Calculated properties

Q: What does r2SCAN meta-GGA give for the (Hᵢ–F_{S}) defect complex in 2H-molybdenum(IV) sulfide (space group P6₃/mmc, no. 194) (2H phase, experimental lattice parameters, 0 charge state, Cs symmetry)?
A: The length of the defect's H-Mo bond is 1.640 angstrom, the length of the defect's F-H bond is 1.732 angstrom and the total magnetic moment (spin contribution) is 0 μ_B.